Computed values

Q: What does HSE06 hybrid DFT give for an interfacial As dangling bond backed by three Ga, with F added, in HfO2/GaAs(110) (1.1 Å into the GaAs from interface 2, the lower (110) face of GaAs against HfO2) (remark: one site in one model; a lower structure may be missing; the passivant doesn't stay bonded at the defect; the defect moves or rebonds away from this site; its depth differs with its charge; this method missed its lab check)?
A: The transition level above valence band of GaAs (-1/-2) is 0.33 eV.

Q: What does HISS give for a single O vacancy near where Al2O3 meets the As-terminated (001) face of GaAs (4.0 Å into the amorphous Al2O3 from interface 1, the upper As-terminated (001) face of GaAs against Al2O3, at a site bonded to 3 Al) (remark: one site in one model; one charge is only metastable; not converged with the cell's size; the same calculation in HSE06 missed its lab check)?
A: The transition level above valence band of GaAs (+1/0) is -0.30 eV.